Simulation summary

With DFT-LDA, we obtain for CsVCl6 in F-43m (remark: doubtful) a hole mass (harmonic mean over directions) of 2.959 m_e.

With GGA-PBEsol, we obtain for Ca2Ru4B2SnSi3 in I4mm a density of states within about 0.4 eV of the Fermi level of 0.334 states/eV per atom and an energy of mixing from CaRu2BSi2 and CaRu2BSn2 in the P4/mmm structure of 8.983 meV/atom.

Calculations on a neutral silicon-on-molybdenum antisite in Mo2Si3C5 in Cm (30-atom supercell) with r2SCAN+SOC yield a density of states within about 0.4 eV of the Fermi level of 0.238 states/eV per atom.

Calculations on the (101) surface of Y2CoAl4Ge2 in I4/mmm (8.0 Å thick layer) with r²SCAN yield a density of states within about 0.2 eV of the Fermi level of 0.571 states/eV per atom.